Formula, Symmetry, experiment, Functional, Remark, E_form [eV atom⁻¹]
tetragonal Ba2Zn2BiSbF2, "P4mm, no. 99", -, DFT (PBEsol), -, -1.76
monoclinic Ga4TeSeS2, "Cm, no. 8", -, SCAN+rVV10, -, -0.58
BaMgIn2, Fm-3m, -, DFT (PBEsol), -, -0.30
rhombohedral YInS2, "R-3m, no. 166", -, SCAN, doubtful: it includes the strain energy of another functional's geometry, -1.67
tetragonal AgCd2GaSe4, "I-42m, no. 121", -, r2SCAN meta-GGA, -, -0.65
monoclinic GaAl2N2P, "P21, no. 4", -, N12, -, -0.69
cubic dicobalt silicide (Co2Si), "Fm-3m, no. 225", Co2Si (Pnma): formation enthalpy -115 kJ/mol (298 K), PET-OMat-S (machine-learned potential), -, -0.22
cubic Y6InBiO2, "Fm-3m, no. 225", -, MACE-MPA-0 (machine-learned potential), -, -1.47
Cu2GaBSe4, I-4, -, SevenNet-l3i5+D3(BJ) (machine-learned potential), -, -0.27
orthorhombic NbWMo2Se8, "Pmm2, no. 25", -, rVV10, -, -0.61
rhombohedral Mg2Pd3Si, "R-3m, no. 166", -, SevenNet-l3i5 (machine-learned potential), -, -0.71
Ga2AsBi, I-42d, -, HSE06 hybrid DFT, -, -0.22
monoclinic BaSr5Se3Te3, "Cm, no. 8", -, optB88-vdW, doubtful: it includes the strain energy of another functional's geometry, -1.99
CaAl2S4, P-42m, -, MACE-MPA-0 (machine-learned potential), -, -1.30
stannite Ag2ZnGeSe4, -, -, HSE06 hybrid DFT, -, -0.41
cubic BeAlB, "F-43m, no. 216", -, vdW-DF2, -, -0.08
orthorhombic Ti3NbNi2, "Fmm2, no. 42", -, PET-OMat-S (machine-learned potential), -, -0.27
orthorhombic Mg3WAs3, "Cmcm, no. 63", -, r2SCAN meta-GGA, -, -0.11
Ga3AlAsSb3, P3m1, -, DFT (PBEsol), -, -0.13
orthorhombic W2CSi, "Pmn21, no. 31", -, r2SCAN meta-GGA, -, 0.09
Zn2SeTe, R3m, -, DFT (PBEsol), -, -0.50
hexagonal Sc2Si, "P63/mmc, no. 194", -, DFT (PBEsol), -, -0.63
monoclinic PdIn4Sb, "C2/m, no. 12", -, r2SCAN meta-GGA, doubtful: it includes the strain energy of another functional's geometry, -0.09
tetragonal WPt, "P4/nmm, no. 129", -, r2SCAN meta-GGA, -, -0.18
trigonal ScGa3Al2, "P-3m1, no. 164", -, r2SCAN-L, -, -0.22
cubic MgCuIn, "F-43m, no. 216", -, r2SCAN meta-GGA, -, -0.09
tetragonal Ru4Ni2AlIn5, "I4/mmm, no. 139", -, DFT (PBEsol), -, -0.08
tetragonal IrCu7, "P4/mmm, no. 123", -, N12, -, 0.05
monoclinic Ba2AlIn3Se4Te4, "Pm, no. 6", -, DFT (PBEsol), -, -0.91
trigonal BaSrPd2Zn2, "P-3m1, no. 164", -, DFT (PBEsol), -, -0.49
cubic Ba2ScZrO6, "Fm-3m, no. 225", -, DFT-LDA, -, -3.41
rhombohedral Nb4C3, "R3m, no. 160", -, HSE06 hybrid DFT, doubtful: it includes the strain energy of another functional's geometry, -0.67